Calculated properties

The aluminum recoil atom in AlF3 (aluminum fluoride) (α-AlF3 structure, bonded to 6 F, 176-atom cell at 0 K, kicked about 3° off [11-20], 38° from pointing at a bonded neighbour, on a line that passes 0.2 Å from the Al atom 4.8 Å ahead) was studied in r2SCAN molecular dynamics, where its max. KE of any other atom (E_PKA = 35.7 eV) equals 8.9 eV, its max. KE of any other atom (E_PKA = 42.8 eV) equals 13.1 eV, its max. KE of any other atom (E_PKA = 51.4 eV) equals 18.0 eV, its max. KE of any other atom (E_PKA = 56.3 eV) equals 20.6 eV and its max. KE of any other atom (E_PKA = 61.6 eV) equals 23.1 eV.

Within r2SCAN molecular dynamics, the tungsten recoil atom in WSe2 (tungsten diselenide) (2H polytype, bonded to 6 Se, 150-atom cell at 0 K, at r2SCAN+rVV10's lattice, kicked along [-1 0.52 0.48 0.11], 36° from pointing at a bonded neighbour, on a line that passes 0.9 Å from the W atom 3.2 Å ahead) is found to have a max. KE of any other atom (E_PKA = 6.91 eV) of 1.6 eV, a max. KE of any other atom (E_PKA = 11.9 eV) of 2.8 eV, a max. KE of any other atom (E_PKA = 17.2 eV) of 4.1 eV, a max. KE of any other atom (E_PKA = 20.6 eV) of 4.9 eV, a max. KE of any other atom (E_PKA = 24.8 eV) of 6.8 eV and a max. KE of any other atom (E_PKA = 29.7 eV) of 9.2 eV.